Simulation summary

When barium-site cesium in orthorhombic Ba2P (space group Cmce) (substituted fraction x = 1/16) is calculated with SOGGA (remark: doubtful: it includes the strain energy of another functional's geometry), the energy of substitution is 1.06 eV.